{"formula": "freestanding (011)-oriented ZrO2 thin film 8 cation layers thick, cut from the ferroelectric orthorhombic Pca2_1 phase", "case": "polar axis c, at -1.5% biaxial strain, with 1 × (OH⁻ added on the positive face and H⁺ added on the negative face) per 37 Å² cell", "xc": "HSE06 on r²SCAN+rVV10 geometries", "remark": "not checked against measurements; rough, as the bare film leaves this phase", "energy change from the bare film (per pair of charges put on the faces, taking up H2O, negative if favorable) [eV]": -0.458}
{"formula": "freestanding HfO2 membrane with (110) faces and 6 cation layers, derived from the tetragonal P42/nmc polymorph", "case": "indexed on a 3.6 × 3.6 × 5.2 Å cell, with 1 × (O replaced by 2 Cl) on each face per 26 Å² cell", "xc": "PBEsol on r²SCAN+rVV10 geometries", "remark": "not checked against measurements; the film left that phase as it relaxed, and what it became depends on the search; the bare film was held to its symmetry", "energy change from the bare film (per O replaced by 2 Cl, taking up HCl and giving off H2O, negative if favorable) [eV]": -2.051}